DFT results

hexagonal La2O3 [P-3m1], O self-interstitial, charge -1, spin 1/2, about C2h symmetry, nucleus: La with 7 O at 2.27 to 2.80 Å, 4.89 Å from the atom with the most spin, mean of 4 alike / DD-PBE0 on HSE06 geometries (remark: this charge is never the stable one; the isotropic part lacks core polarization) / isotropic ¹³⁹La hyperfine coupling a: 2.52 MHz / axial ¹³⁹La hyperfine coupling b (A∥ = a + 2b): 0.61 MHz
monoclinic HfO2, complex formed by a La dopant on a Hf site and an O vacancy, charge +2, spin 1/2, on the O site with 3 Hf at a mean 2.08 Å, about C1 symmetry, nucleus: La with 8 O at 2.22 to 3.26 Å, part of the defect, 3.26 Å from the atom with the most spin / PBEsol on HSE06 geometries (remark: the isotropic part lacks core polarization) / isotropic ¹³⁹La hyperfine coupling a: -7.46 MHz / axial ¹³⁹La hyperfine coupling b (A∥ = a + 2b): 2.02 MHz
HfZrO4 [Pc], La on Zr's site, polar orthorhombic phase, Hf and Zr in alternate (001) planes, charge 0, spin 1/2, about C1 symmetry, nucleus: La with 8 O at 2.30 to 2.94 Å, part of the defect, 2.32 Å from the atom with the most spin / HSE06 (remark: a lower, rearranged state exists; the isotropic part lacks core polarization) / isotropic ¹³⁹La hyperfine coupling a: 121 MHz / axial ¹³⁹La hyperfine coupling b (A∥ = a + 2b): 48.8 MHz
sapphire (Al2O3), La dopant on an Al site, charge +1, spin 1/2, about C1 symmetry, nucleus: La with 10 O at 2.14 to 3.05 Å, part of the defect, 4.12 Å from the atom with the most spin / DD-PBE0 on HSE06 geometries (remark: the isotropic part lacks core polarization) / isotropic ¹³⁹La hyperfine coupling a: 56.8 MHz / axial ¹³⁹La hyperfine coupling b (A∥ = a + 2b): 46.3 MHz